Computed values

Within DFT-PBE, the (100) face of Mg<sub>5</sub>Se<sub>2</sub>Te<sub>3</sub> (C2/m) (18.3 Å film) is found to have an ionization potential of 5.10 eV. Within DFT (LDA), a sheet of SnGeBi4Te8 (P-1) (1 layer) is found to have an ionization potential of 5.23 eV. The (11-20) face of CsICl<sub>2</sub> (caesium dichloroiodide) (R-3m) (15.0 Å film) was studied in PBE+D3, where its ionization potential equals 5.64 eV. A sheet of MnZnBr4 (P2/m) (2 layers) was studied in DFT (LDA), where its ionization potential equals 6.01 eV. The (001) face of HfZrO<sub>4</sub> (hafnium zirconate) (P2<sub>1</sub>/c) (5.4 Å film) was studied in DFT-PBEsol, where its ionization potential equals 6.87 eV. Within DFT-PBE, a film, in (100) orientation, of Mg<sub>3</sub>H<sub>2</sub>Cl<sub>4</sub> (about 7 Å thick (on the ordered crystal's own axes), with F for the outermost Cl) is found to have an ionization potential of 6.69 eV. Within DFT (LDA), a 2D slab of MoSSe (P-3m1) (1 layer) (remark: doubtful) is found to have an ionization potential of 6.25 eV. The (100) face of KGaF<sub>4</sub> (potassium tetrafluorogallate) (I-4m2) (11.2 Å film) was studied in DFT (LDA), where its ionization potential equals 8.95 eV.